HfTi4Se10 (P-3m1, no. 164), neutral Se-site vacancy (site 2 of 5), relative to the pure elements, supercell of 45 atoms
functional: PET-OMAD-S (machine-learned potential)
remark: doubtful: it includes the strain energy of another functional's geometry
energy of formation: 2.02 eV

WS2, neutral S-site vacancy in a sheet, 36-atom simulation cell, S-rich chemical potentials
functional: GGA-PBEsol
energy of formation: 3.06 eV

Al3N2As (Imm2, no. 44), neutral As-site vacancy, relative to the pure elements, supercell of 30 atoms
functional: PBE+D3(BJ)
remark: doubtful: it includes the strain energy of another functional's geometry
energy of formation: 1.56 eV

WMoSSe3 (P3m1, no. 156), neutral W-site vacancy, relative to the pure elements, supercell of 24 atoms
functional: PET-OMat-S+D3(BJ) (machine-learned potential)
energy of formation: 4.46 eV

MoSeTe (P-3m1, no. 164), neutral antisite Te on the Se sublattice, 24-atom supercell, +1.2% in-plane biaxial strain, (0001)-oriented in the ordered crystal's frame, pure-element reservoirs
functional: rev-vdW-DF2
energy of formation: 0.52 eV

pyrochlore In2Ge2O7, neutral interstitial Cu atom, relative to the pure elements, supercell of 44 atoms
functional: MACE-MPA-0 (machine-learned potential)
energy of formation: 3.60 eV

simple cubic Ge (Pm-3m), neutral Ge vacancy, 32-atom cell, from the pure elements
functional: LDA
remark: doubtful
energy of formation: 0.73 eV
experiment: Ge (Fd-3m): vacancy formation energy 192.9 kJ/mol

BaCu3Ga4 (P4/mmm, no. 123), neutral Cu-site vacancy (8-fold site), relative to the pure elements, supercell of 32 atoms
functional: GGA-PBEsol
remark: doubtful: it includes the strain energy of another functional's geometry
energy of formation: 0.86 eV

TiNb2Mo4 (Cm), neutral Nb-on-Ti antisite, 28-atom cell, from the pure elements
functional: WC
remark: doubtful: it includes the strain energy of another functional's geometry
energy of formation: -0.03 eV

Ti (Fm-3m, no. 225), neutral interstitial B atom, relative to the pure elements, supercell of 27 atoms
functional: PET-OMat-S (machine-learned potential)
energy of formation: -0.42 eV

SnSi2 (Cm, no. 8), neutral Sn-site vacancy, 30-atom simulation cell, Sn-rich chemical potentials
functional: r²SCAN
remark: doubtful: it includes the strain energy of another functional's geometry
energy of formation: 3.89 eV

Cd5S4Se (R3m), neutral O interstitial, 30-atom cell, from the pure elements
functional: MACE-MPA-0+D3(BJ) (machine-learned potential)
energy of formation: -0.26 eV

AgCuO (Cmme, no. 67), neutral Ag-site vacancy, relative to the pure elements, supercell of 24 atoms
functional: PET-OMat-S (machine-learned potential)
energy of formation: 0.31 eV

Sc3InAl2N6 (P4mm, no. 99), neutral N interstitial, relative to the pure elements, supercell of 48 atoms
functional: GGA-PBE
energy of formation: 5.78 eV

Ti3MoSi4 (Pmmm), neutral Ti vacancy (site 3 of 3), under -1.5% of biaxial strain in the (010) plane (on the ordered crystal's own axes), 32-atom cell, from the pure elements
functional: optB86b-vdW
remark: doubtful: it includes the strain energy of another functional's geometry
energy of formation: 1.78 eV

Ge2SiN4 (Cc, no. 9), neutral Ge-site vacancy (site 2 of 2), relative to the pure elements, supercell of 28 atoms
functional: LDA
remark: doubtful: it includes the strain energy of another functional's geometry
energy of formation: 8.71 eV

KTaO3 (P4/mmm, no. 123), neutral K-site vacancy, (001) biaxial strain ε = -1%, 30-atom cell, relative to the pure elements
functional: GGA-PBE
energy of formation: 4.11 eV

BaSrCd4P4 (C2/m, no. 12), neutral Ba interstitial, relative to the pure elements, supercell of 30 atoms
functional: GGA-PBEsol
energy of formation: 1.08 eV

Al2AsSb (R3m, no. 160), neutral Sb-site vacancy, relative to the pure elements, supercell of 28 atoms
functional: LDA
remark: doubtful: it includes the strain energy of another functional's geometry
energy of formation: 3.49 eV

2H-TaS2, neutral interstitial H atom, 24-atom simulation cell, Ta-rich chemical potentials
functional: MACE-MPA-0 (machine-learned potential)
remark: doubtful: it includes the strain energy of another functional's geometry
energy of formation: -0.20 eV

Ga3AlP4 (P3m1, no. 156), neutral antisite Al on the Ga sublattice (site 3 of 3), relative to the pure elements, supercell of 32 atoms
functional: GGA-PBE
energy of formation: -0.45 eV

frankdicksonite (BaF2), neutral interstitial Li atom, 24-atom simulation cell, F-rich chemical potentials
functional: PBE+D4
remark: doubtful: it includes the strain energy of another functional's geometry
energy of formation: 2.12 eV

Hf2SnSiO8 (I-4m2, no. 119), neutral antisite Sn on the Hf sublattice (8-fold site), relative to the pure elements, supercell of 24 atoms
functional: r2SCAN+rVV10
energy of formation: 6.72 eV

half-Heusler AuMnSn, neutral Au-site vacancy, relative to the pure elements, supercell of 24 atoms
functional: MACE-MPA-0 (machine-learned potential)
energy of formation: 1.17 eV